monoclinic LaAl3O6 (No. 15) was studied in HSE06, where its total magnetic moment per atom equals 0.0 μB/atom.
tetragonal Na2CdSiO4 (No. 121) was studied in r2SCAN, where its crystallographic density D_x equals 3.85 g/cm^3, its energy relative to competing phases equals 46 meV/atom and its atomisation energy per atom equals 4.59 eV/atom.